Calculated properties

The (P_{Si} + B_{Si}) complex in beta-silicon nitride (lowest-energy structure taken separately for each charge) was studied in DFT-HSE06 (remark: the supercell may bias an open shell's anisotropy; its two charges lie on unlike sites or axes; it may have changed its form; not checked against measurements), where its CTL (+1/0) referenced to the valence band edge, +2% in-plane biaxial strain on (001) equals 0.578 eV. The (V_{O} + P_{Si}) complex in alpha-quartz silica (lowest-energy structure taken separately for each charge) was studied in DFT-HSE06 (remark: the supercell may bias an open shell's anisotropy; its two charges lie on unlike sites or axes; it may have changed its form; not checked against measurements), where its CTL (+1/0) referenced to the valence band edge, +2% in-plane biaxial strain on (001) equals 5.082 eV. Within DFT-HSE06, the (N_{O} + Al_{Ti}) complex in anatase titanium dioxide (lowest-energy structure taken separately for each charge) (remark: an unsure charge correction; the supercell may bias an open shell's anisotropy; a charge isn't stable at this strain; not checked against measurements) is found to have a CTL (+4/+1) referenced to the valence band edge, +2% in-plane biaxial strain on (001) of 2.409 eV. Within DFT-HSE06, the point defect Mn_{Ga} in IGZO (InGaZnO4) in P2/m, #10 (cation-ordered phase, lowest-total-energy configuration at each defect charge) (remark: the supercell may bias an open shell's anisotropy; a charge isn't stable at this strain; not checked against measurements) is found to have a CTL (0/-1) referenced to the valence band edge, +2% in-plane biaxial strain on (001) of 2.806 eV.